When (Ca, Si) co-doped layered hexagonal AlN with 12.5% Ca and 12.5% Si on the cation sites, layers held flat (stress-free, one quasi-random Al36Ca6Si6N48 cell) is calculated with r²SCAN+rVV10, the volume per cation site is 20.63 Å³ and the c/a ratio is 1.259. When wurtzite AlN co-doped with Zn (16.7% of cation sites) and Zr (16.7% of cation sites) (stress-free, one quasi-random Al32Zn8Zr8N48 cell, lowest unconstrained path found for polarization reversal in 48 formula units) is calculated with r²SCAN+rVV10, the volume per cation site (at the transition state) is 22.90 Å³, the c/a ratio (at the transition state) is 1.551 and the computed band gap (at the transition state) is 2.0 eV. We ran r²SCAN+rVV10 on wurtzite GaN co-doped with Ca (16.7% of cation sites) and Hf (16.7% of cation sites) (stress-free, one quasi-random Ga32Ca8Hf8N48 cell) and found that its volume per cation site is 25.65 Å³, its c/a ratio is 1.579 and its mean internal parameter u is 0.3856. When Ga-doped tetragonal (P42/nmc) ZrO₂ with Ga on 6.25% of cation sites and compensating vacancies on 1.56% of O sites (clamped to the polar phase's (001) plane at -1% biaxial strain, in its own lowest orientation, one quasi-random Zr30Ga2O63 cell) is calculated with r²SCAN+rVV10, the volume per cation site is 33.13 Å³ and the mean in-plane stress (positive if tensile) is -2.7 GPa. When polar orthorhombic (Pca21) Hf0.5Zr0.5O2 with La on 6.25% of the cation sites and compensating vacancies on 1.56% of the O sites ((111) film at +2% biaxial strain, one quasi-random Hf15Zr15La2O63 cell, lowest unconstrained path found for polarization reversal in 32 formula units) is calculated with r²SCAN+rVV10, the volume per cation site (at the transition state) is 34.73 Å³ and the computed band gap (at the transition state) is 4.1 eV. We ran r²SCAN+rVV10 on polar orthorhombic (space group No. 29) HfO₂ co-substituted with La (6.25% of cation sites) and Gd (6.25% of cation sites) plus compensating O-site vacancies (3.12% of O sites) (stress-free, one quasi-random Hf28La2Gd2O62 cell, uniform polarization reversal through the tetragonal structure) (remark: includes an atom's hop to another site; 4f levels left out) and found that its volume per cation site (at the transition state) is 34.02 Å³ and its computed band gap (at the transition state) is 4.4 eV. When Gd-doped tetragonal (P42/nmc) Hf₀.₅Zr₀.₅O₂ with Gd on 6.25% of cation sites and compensating vacancies on 1.56% of O sites (clamped to the polar phase's (001) plane at -2% biaxial strain, in its own lowest orientation, one quasi-random Hf15Zr15Gd2O63 cell) is calculated with r²SCAN+rVV10, the volume per cation site is 33.27 Å³ and the mean in-plane stress (positive if tensile) is -4.3 GPa. When Gd-substituted Ga₀.₇₅Sc₀.₂₅N in the zinc blende structure, with a Gd cation site fraction of 2.08% (stress-free, one quasi-random Ga35Sc12GdN48 cell) is calculated with r²SCAN+rVV10, the volume per cation site is 24.34 Å³. When wurtzite Al₀.₇₅Sc₀.₂₅N with substitutional Zn on 12.5% of cations, charge-compensated by N vacancies on 4.17% of the N sublattice (stress-free, one quasi-random Al30Sc12Zn6N46 cell, uniform polarization reversal through the layered hexagonal structure) is calculated with r²SCAN+rVV10, the volume per cation site (at the transition state) is 21.91 Å³, the c/a ratio (at the transition state) is 1.292 and the computed band gap (at the transition state) is 0.6 eV. When polar orthorhombic (Pca21) ZrO₂ with Gd on 6.25% of the cation sites and compensating vacancies on 1.56% of the O sites ((111) film at +1% biaxial strain, one quasi-random Zr30Gd2O63 cell, uniform polarization reversal with the polar and spacer layers swapping roles) is calculated with r²SCAN+rVV10 (remark: 4f levels left out), the volume per cation site (at the transition state) is 34.63 Å³ and the computed band gap (at the transition state) is 4.3 eV. When O-deficient orthorhombic Pca2_1 Hf₀.₅Zr₀.₅O₂ with uncompensated vacancies on 1.56% of the O sites (stress-free, one quasi-random Hf16Zr16O63 cell, uniform polarization reversal with oxygen crossing the cation planes, through Pbcm) is calculated with r²SCAN+rVV10, the volume per cation site (at the transition state) is 32.47 Å³ and the computed band gap (at the transition state) is 2.1 eV. When polar orthorhombic (Pca21) Hf₀.₅Zr₀.₅O₂ with Sb on 12.5% of the cation sites and compensating vacancies on 3.12% of the O sites (stress-free, one quasi-random Hf14Zr14Sb4O62 cell) is calculated with r²SCAN+rVV10, the volume per cation site is 34.37 Å³ and the mean polar displacement of the anions from their fluorite sites is 0.235 Å. When tetragonal (P42/nmc) ZrO2 with Gd on 6.25% of the cation sites, Ti on 3.12% of the cation sites and compensating vacancies on 1.56% of the O sites (stress-free, one quasi-random Zr29Gd2TiO63 cell) is calculated with r²SCAN+rVV10, the volume per cation site is 33.73 Å³. We ran r²SCAN+rVV10 on layered hexagonal (held flat) AlN with Lu on 41.7% of the cation sites (stress-free, one quasi-random Al28Lu20N48 cell) and found that its volume per cation site is 24.41 Å³ and its c/a ratio is 1.265. We ran r²SCAN+rVV10 on polar orthorhombic (Pca21) Hf₀.₅Zr₀.₅O₂ with Al on 6.25% of the cation sites and compensating vacancies on 1.56% of the O sites ((111) film at 0% biaxial strain, one quasi-random Hf15Zr15Al2O63 cell) and found that its volume per cation site is 33.21 Å³, its mean polar displacement of the anions from their fluorite sites is 0.235 Å and its mean in-plane stress (positive if tensile) is -0.1 GPa. We ran r²SCAN+rVV10 on polar orthorhombic (Pca21) ZrO2 with Ge on 6.25% of the cation sites ((001) film at 0% biaxial strain, one quasi-random Zr30Ge2O64 cell, uniform polarization reversal with oxygen crossing the cation planes, through Pbcm) and found that its volume per cation site (at the transition state) is 32.93 Å³ and its computed band gap (at the transition state) is 4.0 eV. When wurtzite GaN co-doped with Be (12.5% of cation sites) and Sn (12.5% of cation sites) (stress-free, one quasi-random Ga36Be6Sn6N48 cell) is calculated with r²SCAN+rVV10, the volume per cation site is 22.56 Å³, the c/a ratio is 1.624 and the mean internal parameter u is 0.3776. We ran r²SCAN+rVV10 on t-phase HfO₂ (space group P42/nmc) with 3.12 cation% Ti (stress-free, one quasi-random Hf31TiO64 cell) and found that its volume per cation site is 32.90 Å³. When cation-anion co-doped bulk AlN in the graphite-like hexagonal phase (sheets held planar, Ti replacing 4.17% of cations and C replacing 4.17% of anions) (stress-free, one quasi-random Al46Ti2C2N46 cell) is calculated with r²SCAN+rVV10, the volume per cation site is 19.62 Å³ and the c/a ratio is 1.259. When polar orthorhombic (Pca21) Hf0.5Zr0.5O2 with Al on 12.5% of the cation sites and F on 6.25% of the anion sites (stress-free, one quasi-random Hf14Zr14Al4O60F4 cell, uniform polarization reversal with oxygen crossing the cation planes, through Pbcm) is calculated with r²SCAN+rVV10 (remark: a more distorted form of the stress-free polar phase is lower), the volume per cation site (at the transition state) is 32.15 Å³ and the computed band gap (at the transition state) is 4.3 eV. When wurtzite AlN with Sc on 25% of the cation sites, with the dopants filling adjacent basal planes in turn (stress-free, Al36Sc12N48 cell, uniform polarization reversal through the layered hexagonal structure) is calculated with r²SCAN+rVV10, the volume per cation site (at the transition state) is 21.64 Å³, the c/a ratio (at the transition state) is 1.301 and the computed band gap (at the transition state) is 3.0 eV. We ran r²SCAN+rVV10 on rock-salt ZnO doped with 50 at.% Ca (cation basis) (stress-free, one quasi-random Zn24Ca24O48 cell) and found that its volume per cation site is 23.45 Å³. We ran r²SCAN+rVV10 on wurtzite AlN doped with Hf (6.25% of cation sites), charge-compensated by cation vacancies (2.08% of cation sites) ((0001) film at +2% biaxial strain, one quasi-random Al44Hf3N48 cell) and found that its volume per cation site is 21.84 Å³, its c/a ratio is 1.538, its mean internal parameter u is 0.3919 and its mean in-plane stress (positive if tensile) is 8.0 GPa. We ran r²SCAN+rVV10 on polar orthorhombic (Pca2_1) ZrO₂, La on 6.25% of cation sites, compensating O vacancies on 1.56% of O sites, uncompensated O vacancies on 1.56% of O sites (stress-free, one quasi-random Zr30La2O62 cell, uniform polarization reversal with the polar and spacer layers swapping roles) and found that its volume per cation site (at the transition state) is 34.57 Å³ and its computed band gap (at the transition state) is 0.9 eV.